{"compound": "Sc4Pd2NiZn(11-20) surface", "space_group": "R-3m", "system": "4.6 Å film", "method": "PBEsol", "DOS within ~0.2 eV of EF [states/eV per atom]": 0.990}
{"compound": "TmPd2Si2", "space_group": "I4/mmm", "method": "BEEF-vdW", "DOS within ~0.2 eV of EF [states/eV per atom]": 1.752, "spin polarization near EF [%]": -68.81, "maximum local spin moment [Bohr magnetons]": 1.370}